r2SCAN on HSE06 geometries gives a vacancy of N in beta-Si3N4 [P63/m] (charge +2, spin 1/2, on the N site with 3 Si at a mean 1.73 Å, about Cs symmetry, nucleus: N with 3 Si at 1.68 to 1.76 Å, 4.71 Å from the atom with the most spin) (remark: this charge is never the stable one) a quadrupole coupling eQVzz/h of ¹⁴N of -1.83 MHz and a net spin on the atom (in its Voronoi cell) of 0.042 electrons.
r2SCAN on HSE06 geometries predicts that a Fe interstitial in GaN (gallium mononitride) (charge +1, spin 3/2, about C3v symmetry, nucleus: N with 4 Ga at 1.94 to 2.09 Å and 1 Fe at 2.11 Å, 2.11 Å from the atom with the most spin, mean of 3 alike) has a quadrupole coupling eQVzz/h of ¹⁴N of 0.47 MHz and a net spin on the atom (in its Voronoi cell) of 0.040 electrons.